Compound, Case, Theory, Remark, ΔE_mix vs. isostructural 2D SiSSe and 2D SnSSe [meV per atom]
Sn3SiS4Se4, two-dimensional (2D) nanosheet, DFT (LDA), doubtful: the cell and its end members may not have kept one structure, 26.88